Computed values

## LiBS2 in I-42d
MACE-MPA-0 (machine-learned potential) results
C44: 54.14 GPa
Hill-averaged Poisson ratio: 0.289
polycrystalline longitudinal elastic wave velocity v_l: 7.593 km s⁻¹
polycrystalline transverse sound velocity: 4.134 km s⁻¹
θ_D from elastic constants: 558.5 K

## Al2PSb in P-4m2
SevenNet-l3i5 (machine-learned potential) results
C44: 36.42 GPa
Hill-averaged Poisson ratio: 0.293
empirical-model Hv: 4.475 GPa
polycrystalline longitudinal elastic wave velocity v_l: 5.478 km s⁻¹
polycrystalline transverse sound velocity: 2.961 km s⁻¹
θ_D from elastic constants: 334.8 K

## SiSn in R-3m
PET-OMat-S (machine-learned potential) results
C44: 21.83 GPa
Hill-averaged Poisson ratio: 0.312
empirical-model Hv: 3.101 GPa
polycrystalline longitudinal elastic wave velocity v_l: 4.124 km s⁻¹
polycrystalline transverse sound velocity: 2.157 km s⁻¹
θ_D from elastic constants: 237.7 K

## SrZrSb2 in R-3m
PET-MAD-S 1.6 (machine-learned potential) results
C44: 44.42 GPa
Hill-averaged Poisson ratio: 0.256
polycrystalline longitudinal elastic wave velocity v_l: 4.021 km s⁻¹
polycrystalline transverse sound velocity: 2.301 km s⁻¹
θ_D from elastic constants: 244.2 K

## GaBPSb in P3m1
PET-MAD-S 1.6 (machine-learned potential) results
C44: 43.77 GPa
Hill-averaged Poisson ratio: 0.223
empirical-model Hv: 9.088 GPa
polycrystalline longitudinal elastic wave velocity v_l: 5.781 km s⁻¹
polycrystalline transverse sound velocity: 3.451 km s⁻¹
θ_D from elastic constants: 424.9 K

## Fe6SnPb2Si3 in P3m1
PET-OMat-S (machine-learned potential) results
C44: 49.57 GPa

## K4AsI in I4/mmm
PET-OMAD-S (machine-learned potential) results
C44: 6.64 GPa

## PbSi3Ge4 in P-4m2
MACE-MPA-0 (machine-learned potential) results
C44: 26.92 GPa

## InCuAl2O4 in P-6m2
GGA-PBE results
C44: 44.61 GPa
Hill-averaged Poisson ratio: 0.271
polycrystalline longitudinal elastic wave velocity v_l: 6.942 km s⁻¹
polycrystalline transverse sound velocity: 3.893 km s⁻¹
θ_D from elastic constants: 576.6 K

## HfZr3S8 in I-42m
SevenNet-0 (machine-learned potential) results
C44: 7.64 GPa
Hill-averaged Poisson ratio: 0.424
polycrystalline longitudinal elastic wave velocity v_l: 5.438 km s⁻¹
polycrystalline transverse sound velocity: 1.978 km s⁻¹
θ_D from elastic constants: 243.5 K

## PbSiGe2 in R3m
PET-OMat-S (machine-learned potential) results
C44: 23.18 GPa

## LuSr2VO6 in P4/mmm
PET-MAD-S 1.6 (machine-learned potential) results
C44: 54.64 GPa
Hill-averaged Poisson ratio: 0.252
polycrystalline longitudinal elastic wave velocity v_l: 6.278 km s⁻¹
polycrystalline transverse sound velocity: 3.614 km s⁻¹
θ_D from elastic constants: 506.5 K

## Ba2FeVO6 in P4/mmm
CHGNet 0.3.0 (machine-learned potential) results
C44: 66.13 GPa
Hill-averaged Poisson ratio: 0.292
polycrystalline longitudinal elastic wave velocity v_l: 5.896 km s⁻¹
polycrystalline transverse sound velocity: 3.193 km s⁻¹
θ_D from elastic constants: 449.7 K

## Mg3ZnSn2O8 in R-3m
rigid-ion Morse (force field) results
C44: 43.80 GPa
Hill-averaged Poisson ratio: 0.353
polycrystalline longitudinal elastic wave velocity v_l: 6.452 km s⁻¹
polycrystalline transverse sound velocity: 3.079 km s⁻¹
θ_D from elastic constants: 456.6 K

## Al2Re in P-3m1
RPBE results
C44: 34.69 GPa

## PtNi3Al4 in R3
MACE-MPA-0 (machine-learned potential) results
C44: 79.54 GPa

## Sn4S5Se3 in P3m1
PET-MAD-S 1.6+D3(BJ) (machine-learned potential) results
C44: 10.79 GPa
Hill-averaged Poisson ratio: 0.261

## Mn3Ni3GeP2 in P-6
SevenNet-l3i5 (machine-learned potential) results
C44: 71.62 GPa

## Al2PAs in P3m1
PET-MAD-S 1.6 (machine-learned potential) results
C44: 35.85 GPa
Hill-averaged Poisson ratio: 0.253
empirical-model Hv: 6.636 GPa
polycrystalline longitudinal elastic wave velocity v_l: 6.600 km s⁻¹
polycrystalline transverse sound velocity: 3.794 km s⁻¹
θ_D from elastic constants: 449.5 K

## CsMn2B2 in I4/mmm
MACE-MPA-0 (machine-learned potential) results
C44: 11.98 GPa
Hill-averaged Poisson ratio: 0.230
polycrystalline longitudinal elastic wave velocity v_l: 4.023 km s⁻¹
polycrystalline transverse sound velocity: 2.383 km s⁻¹
θ_D from elastic constants: 293.6 K

## SnSi11 in P3m1
GGA-PBEsol results
C44: 47.07 GPa
Hill-averaged Poisson ratio: 0.261
empirical-model Hv: 7.375 GPa
polycrystalline longitudinal elastic wave velocity v_l: 7.329 km s⁻¹
polycrystalline transverse sound velocity: 4.169 km s⁻¹
θ_D from elastic constants: 499.6 K

## La2RuAlO6 in P4/mmm
SevenNet-0 (machine-learned potential) results
C44: 43.13 GPa
Hill-averaged Poisson ratio: 0.366
polycrystalline longitudinal elastic wave velocity v_l: 6.177 km s⁻¹
polycrystalline transverse sound velocity: 2.841 km s⁻¹
θ_D from elastic constants: 417.5 K

## Hf2VC3 in P-3m1
SevenNet-l3i5 (machine-learned potential) results
C44: 185.9 GPa

## Cd2Zn6S5Se3 in P3m1
Stillinger-Weber (force field) results
C44: 29.90 GPa